Simulation summary

r²SCAN+rVV10 gives monoclinic In₂Pd₅FeMg₆ (space group C2/m) (dopants far apart) (remark: doubtful: it includes the strain energy of another functional's geometry) a binding energy Eb of the defect pair (negative for attraction) of -0.006 eV.